compound & space group & system & theory & shortest W–W distance [angstrom] \\
\hline
triclinic WSc₇Si₁₆ & #2 & dopants close together & r²SCAN & 3.633 \\